Computed values

When MoCl5 adsorbed on clean Rh(111) (0.99 nm² surface unit cell) is calculated with r2SCAN+rVV10 (remark: r2SCAN+rVV10's magnetism here may be an artefact), the Δμ per cell on adsorption (positive for positive end outward) is -0.31 e Å, the Δφ on adsorption is 0.54 eV, the adsorption-energy ZPE correction is 0.02 eV and the entropy change on adsorption (harmonic approximation, 250 °C, 1 bar) is -198 J/(mol K).

When wurtzite AlN with 4.17% Ga and 4.17% Y on the cation sublattice (σ = 0, single SQS configuration, Al44Ga2Y2N48) is calculated with HSE (remark: not checked against measurements), the unit-cell parameter a is 3.138 Å and the unit-cell edge c is 5.006 Å.

When an O atom (bonded to 1 In, 1 Ga and 1 Zn; 2.97 Å from the defect) at an O vacancy holding two H (charge 0; as two H on metals; the missing O was bonded to 2 In and 2 Zn; nearest metals Zn at 2.1 Å, In at 2.2 Å, Zn at 2.6 Å, In at 3.2 Å and Ga at 3.4 Å) in low-density a-InGaZnO4 (ρ = 5.24 g/cm³) is calculated with r²SCAN (remark: not checked against measurements; a learned potential made the glass; includes a lasting rearrangement of the glass; with the core hole its sign may differ), the initial-state chemical shift of the O 1s binding energy from its mean in the defect-free film is 0.05 eV and the O 1s binding energy shift in the initial-state approximation, relative to the same atom without the defect is -0.05 eV.

When gaseous InMe3(NMe3)⁺ (doublet, cation of: trimethyl(trimethylamine)indium) is calculated with ωB97X-D3(BJ), the maximum C-In-N angle is 103 deg.

We ran r2SCAN+rVV10 on r2SCAN geometries on an extra Mg atom in amorphous SiO2 with one OH group to six Si (mean over cells' lowest sites) (remark: not checked against measurements; the glass is a bond-switching model) and found that its (2+/0) CTL above the VBM is 3.29 eV.

When O-vacancy defect near the interface of an amorphous HfO2 film on amorphous InGaZnO4 (5.7 Å into the amorphous HfO2 from interface 1, total charge +2, reaction: H in the O vacancy + H on a nearby anion → the vacancy + H2) is calculated with HISS (remark: one path at one site in one model; the reactants have a lower arrangement; the products have a lower arrangement; not checked against measurements), the energy difference between final and initial states, E_f − Ei is 0.32 eV.

When monoclinic (P21/c) Hf0.5Zr0.5O2 with Yb on 6.25% of the cation sites and compensating vacancies on 1.56% of the O sites (stress-free, one quasi-random Hf15Zr15Yb2O63 cell) is calculated with HSE06 on r2SCAN+rVV10 geometries (remark: not checked against measurements; 4f levels left out), the highest occupied state relative to that of the ferroelectric Pca2_1 phase (anion alignment) is 0.03 eV and the conduction band edge relative to that of the polar Pca21 phase, with levels aligned at the anions is 0.06 eV.

When Sc in place of Al paired with O in place of N at the 180° domain wall on (10-10) in wurtzite AlN (the zigzag inversion boundary IDB*, charge +1, defect at (0.333, 0.667, 0) and (-0.333, 0.333, 0) of the non-polar parent's cell, one defect per 93 Å² of wall, wall moving held flat) is calculated with LDA on r2SCAN+rVV10 geometries (remark: not checked against measurements), the energy barrier for moving the defect-free domain wall over the same wall area is 2.976 eV.

We ran PW6B95-D3(BJ)//ωB97X-D3(BJ) on the gas-phase reaction Hf(MeCp)2(CH3)2 + B(OH)(OSiH3)2 → Hf(OB(OSiH3)2)(MeCp)(CH3)2 + MeCpH (second reactant: a molecular model of boron's hydroxyl; surface modeled: silica; MeCpH: 1-methylcyclopentadiene) (remark: not checked against measurements) and found that its enthalpy change from reactants to products at 298 K is 7.4 kJ mol⁻¹.

When the gas-phase dissociation MoBr(CO)3⁺ → Mo(CO)3 + Br⁺ is calculated with ωB97M-V//ωB97X-D3(BJ) (remark: not checked against measurements), the energy of dissociation at 0 K is 6.71 eV.

We ran transition-state theory on rev-vdW-DF2//r2SCAN+rVV10 on the reaction Ru(chd)(CO)3 → Ru(chd)(CO)2* + CO* (Ru(chd)(CO)3 = tricarbonyl(1,3-cyclohexadiene)ruthenium) at a full inhibitor layer of 3-hexyne (bound by hexyne → C6H9* + ½ H2; 3.2 per nm²), less one molecule per cell, on clean Ru(0001) (supercell area 1.57 nm², p_gas = 10 Pa) (remark: not checked against measurements; from a constrained structure, not a true saddle; other bonds change too; the inhibitors move aside, over an unknown barrier; the rate leaves out the wait in a deeper state, so may be far too fast; the top may be a constrained point on the way into the layer; with estimated vibrations) and found that its lg(r_net / s⁻¹) per site, competing pathways excluded, T = 150 °C is -6.2, its lg(r_net / s⁻¹) per site, competing pathways excluded, T = 250 °C is -5.7 and its lg(r_net / s⁻¹) per site, competing pathways excluded, T = 350 °C is -5.3.

We ran PBE0-D3(BJ)/SMD//B3LYP-D4 on the aqueous cleavage of the Ge-Ge bond of Ge(GeH3)2F-GeH3 (a cluster model of germanium) by HF2⁻ (3 further explicit waters, etchant at 1 mol/L, associative path) (remark: this method missed its lab check; in ωB97M-V/SMD it lies below a neighboring minimum, so is no barrier from that side) and found that its Gibbs energy of the second transition state relative to the separated reactants (Ge-F forms, Ge-Ge breaks and H transfer, 25 °C) is 134.6 kJ/mol and its ΔG(separated reactants → H-transfer TS3) at 25 °C is 134.5 kJ mol⁻¹.